Simulation summary

| formula | space group | system | functional | remark | result |
|---|---|---|---|---|---|
| Zn4S2SeTe | Pm, No. 6 | under uniaxial strain of +1.6% in the [100] direction | DFT (LDA) | - | strain energy E_s 2.026 meV per atom; uniaxial stress (tension positive) 1.895 GPa |
| Cd2Zn3Al | R-3m | - | DFT-HSE06 | - | V/N 18.2 Å³ per atom |
| CsRbLa2O4 | P-6m2, No. 187 | - | PET-OMat-S+D3(BJ) (machine-learned potential) | - | incompressibility 67 GPa |
| SiC2N4 | Pn-3m | at 4 GPa | r2SCAN+D4 | - | V/N 20.2 Å³ per atom |
| ordered Cd0.25Zn0.75S | R3m, No. 160 | external pressure of 0.5 GPa | DFT-r2SCAN | - | lowest zone-center optical phonon frequency (negative if imaginary) 40.91 cm⁻¹ |
| SnGeS2 | Cm | - | DFT-r2SCAN | doubtful: it relaxed to a cell whose proportions differ from the given one's by over 8% | computed band gap 0.34 eV |
| PtTe2 | P-3m1 | -0.8% biaxial strain in the (0001) plane | DFT-PBEsol | doubtful: it relaxed to a cell whose proportions differ from the given one's by over 8%; without LO-TO splitting | maximum zone-center phonon frequency (no LO-TO splitting) 174 cm⁻¹ |
| Pb2SnF8 | C2/m, No. 12 | - | DFT-HSE06 | - | lowest zone-center optical phonon frequency (negative if imaginary) 57.20 cm⁻¹ |
| Al2SiS | I-42d | - | DFT-PBEsol | - | elastic constant C13 52.48 GPa; elastic constant C33 103.1 GPa; elastic constant C44 42.68 GPa; isotropic Poisson ratio (VRH) 0.293; polycrystalline P-wave velocity 7.168 km s⁻¹; S-wave velocity of the polycrystalline material 3.879 km s⁻¹ |
| Ca6AgAuGa4 | I4/mmm, No. 139 | - | SOGGA | doubtful: it includes the strain energy of another functional's geometry | heat of formation -0.44 eV/atom |
| LiZn2GaAl | F222, No. 22 | - | DFT (LDA) | - | average DOS within approximately ±0.4 eV of the Fermi level 0.337 states/eV per atom |
| magnesium germanium nitride (MgGeN2) | R3m, No. 160 | - | DFT-PBEsol | without LO-TO splitting | maximum zone-center phonon frequency (no LO-TO splitting) 822 cm⁻¹ |